1. amorphous oxide with a metal composition of In:Ga:Zn = 2:3:1, O atom (bonded to 2 In and 1 Ga at 1.85 to 2.12 Å), undefected host, quenched structure no. 4: DFT (r2SCAN) (remark: such values missed their lab check; a learned potential made the glass) ¹⁷O QCC (C_Q) 4.50 MHz, electric field gradient asymmetry parameter 0.06